Computed values

- TaN in P-6m2, unsupported (11-20) film with a thickness of 2.94 nm, made, 20 atomic layers thick, [0001] transport at 300 K, states projected onto atom-centered spheres: r2SCAN meta-GGA (remark: magnetic here, unlike the bulk, perhaps spuriously) proportion of the total ballistic conductance G_bal on the Ta and N atoms of plane 1 from the top 25.4 %, proportion of the total ballistic conductance G_bal on the Ta and N atoms of plane 2 from the top 11.9 %, proportion of the total ballistic conductance G_bal on the Ta and N atoms of plane 3 from the top 4.8 %, proportion of the total ballistic conductance G_bal on the Ta and N atoms of plane 4 from the top 2.2 %, proportion of the total ballistic conductance G_bal on the Ta and N atoms of plane 5 from the top 1.9 %, proportion of the total ballistic conductance G_bal on the Ta and N atoms of plane 6 from the top 1.0 %